Simulation summary

With HISS, we obtain for an O vacancy whose neighbors include 2 N in place of 2 O, near the interface of a-Al2O3 on a-SiO2 (depth in a-Al2O3 = 0.6 Å, relative to interface 1) (remark: one site in one model; a metastable level in HSE06; involves a charge at which two N have bonded as N2 or its anion; the defect moves or rebonds away from this site; a nearby site is lower; a lower state of another sort isn't counted; includes a wider rearrangement of the stack; an unsure charge correction; the same calculation in HSE06 missed its lab check) an ε(+3/+2) − E_VBM, a-Al2O3 of 2.37 eV.

Calculations on a single O vacancy in the near-interface region of an amorphous Al2O3/(-201)-oriented β-Ga2O3 structure (3.3 Å from interface 1 on the β-Ga2O3 side, 3-fold Ga-coordinated site) with DFT-HSE06 (remark: one site in one model; a metastable level; this method missed its lab check) yield an ε(+1/0) − E_VBM, a-Al2O3 of 2.17 eV and an EC − Et (+1/0, a-Al2O3) of 3.26 eV.